First-principles data

rev-vdW-DF2 run on W(110) with adsorbed CF₂ (remark: this method missed its lab check; some starts fell apart, so it may be short-lived) finished: formation energy (against HF(g), CH4(g) and H2(g)) = 2.12 eV